DFT results

| formula | system | theory | remark | quadrupole coupling C_Q of ¹⁷O [MHz] | field-gradient asymmetry η |
|---|---|---|---|---|---|
| a-InGaZnO4 | O atom (bonded to 1 In and 3 Zn; 3.82 Å from the defect) at an O vacancy (charge +2; the missing O was bonded to 1 In, 1 Ga and 2 Zn; nearest metals Zn at 1.9 Å, Ga at 2.4 Å, Zn at 2.5 Å, In at 2.6 Å and Ga at 3.4 Å) | r2SCAN | such values missed their lab check; a learned potential made the glass; includes a lasting rearrangement of the glass | -1.67 | 0.39 |